formula  symmetry  case  method  result
C10H12N2  P2_1/c  at p = 0.5 GPa  r²SCAN+D3(BJ)  longest distance from H to its first shell of neighbours 1.095 Å; change in volume -3.813 %
C3H3N7S3  P-1  -  HSE06+D3  longest distance from H to its first shell of neighbours 1.090 Å
C3H9ClSi  P21/m  at 8 GPa  HSE06+D3  longest distance from H to its first shell of neighbours 1.084 Å; change in volume -29.86 %
C3H5AuClN  P2_1/m  at p = 1 GPa  r²SCAN+D3(BJ)  longest distance from H to its first shell of neighbours 1.093 Å; change in volume -6.684 %
C4H5NO4S  P-1  -1% (100) biaxial strain  r²SCAN+D3(BJ)  longest distance from H to its first shell of neighbours 1.092 Å; strain normal to the (100) plane 1.374 %
C4H6N4O3S2  P-1  at p = 1 GPa  HSE06+D3  longest distance from H to its first shell of neighbours 1.093 Å; change in volume -5.756 %
C3H3N7O3  P-1  -  HSE06+D3  longest distance from H to its first shell of neighbours 1.090 Å
C8H10P2  P2_1/c  at p = 4 GPa  r²SCAN+D3(BJ)  longest distance from H to its first shell of neighbours 1.101 Å; change in volume -21.47 %
C9H5N  P-1  at p = 2 GPa  r²SCAN+D3(BJ)  longest distance from H to its first shell of neighbours 1.083 Å; change in volume -12.30 %
C24H18N6  P-1  +1.2% (010) biaxial strain  HSE06+D3  longest distance from H to its first shell of neighbours 1.093 Å
C2H8ClNOGe  P-1  at p = 1.5 GPa  HSE06+D3  longest distance from H to its first shell of neighbours 1.509 Å; change in volume -12.94 %
γ-MgH2  Pbcn  -0.8% uniaxial strain along [010]  HSE06  longest distance from H to its first shell of neighbours 1.985 Å; mean transverse strain 0.170 %
C34H30N4S2  P-1  at 2 GPa  r²SCAN+D3(BJ)  longest distance from H to its first shell of neighbours 1.095 Å; change in volume -11.24 %
C12H10CuN12  P-1  -1.5% (001) biaxial strain  r²SCAN+D3(BJ)  longest distance from H to its first shell of neighbours 1.083 Å; strain normal to the (001) plane 0.877 %
C7H8N4S  P2_1  at p = 1 GPa  HSE06+D3  longest distance from H to its first shell of neighbours 1.091 Å; change in volume -6.266 %
C3H5N3O4  Cc  at p = 3 GPa  r²SCAN+D3(BJ)  longest distance from H to its first shell of neighbours 1.072 Å; change in volume -10.97 %
C8H6N2O2Te4  P-1  at p = 2 GPa  r²SCAN+D3(BJ)  longest distance from H to its first shell of neighbours 1.091 Å; change in volume -12.42 %
C4H3BrN2  P2_1/c  at p = 2 GPa  r²SCAN+D3(BJ)  longest distance from H to its first shell of neighbours 1.085 Å; change in volume -11.30 %
C16H11N3  P-1  at p = 2 GPa  HSE06+D3  longest distance from H to its first shell of neighbours 1.083 Å; change in volume -11.61 %
C10H2Cl2O2S2  P21/c  at 4 GPa  r²SCAN+D3(BJ)  longest distance from H to its first shell of neighbours 1.077 Å; change in volume -15.65 %
C5H5BrClN  Pca2_1  at p = 0.5 GPa  r²SCAN+D3(BJ)  longest distance from H to its first shell of neighbours 1.082 Å; change in volume -3.333 %
C16H4F10N4  P-1  at p = 4 GPa  r²SCAN+D3(BJ)  longest distance from H to its first shell of neighbours 1.082 Å; change in volume -14.05 %
C26H34N4  P-1  at 2 GPa  HSE06+D3  longest distance from H to its first shell of neighbours 1.103 Å; change in volume -10.85 %
C28H18N2O2  P2_1/c  at p = 1.5 GPa  r²SCAN+D3(BJ)  longest distance from H to its first shell of neighbours 1.082 Å; change in volume -7.929 %